DFT results

LaY2Co2B2O3 in I4/mmm by r²SCAN → density of states within about 0.2 eV of the Fermi energy 0.286 states/eV per atom
CoNi in No. 12 by RPA@PBEsol (remark: doubtful: it includes the strain energy of another functional's geometry) → enthalpy of formation 0.0 eV atom⁻¹
WSSe in No. 6 by r2SCAN+D3(BJ) → volume per atom 19 A^3/atom
MgIr2Ga2 in No. 127, at a pressure of 1.5 GPa by SCAN → density of states within about 0.2 eV of the Fermi energy 0.235 states/eV per atom
Zr2VCo2Cu in No. 12 by r²SCAN → density of states within about 0.4 eV of the Fermi energy 1.004 states/eV per atom
CuGeSe2 in No. 166 by EV93 → density of states within about 0.2 eV of the Fermi energy 0.556 states/eV per atom
CuAlOSe in P4/nmm by LDA+U → theoretical band gap 0.0 eV
Ga4AlBAs6 in No. 156 by SevenNet-0 (machine-learned potential) → enthalpy of formation -0.2 eV atom⁻¹